Task: estimate the r²SCAN result for an O atom (bonded to 3 In and 1 Zn; 2.58 Å from the defect) at interstitial H (charge +1; as a hydroxyl; nearest metals Zn at 2.4 Å, In at 2.7 Å, In at 2.9 Å, Zn at 2.9 Å and In at 2.9 Å) in amorphous-phase InGaZnO₄ (remark: such values missed their lab check; a learned potential made the glass; includes a lasting rearrangement of the glass).
Answer: ¹⁷O C_Q 4.83 MHz and ηQ 0.66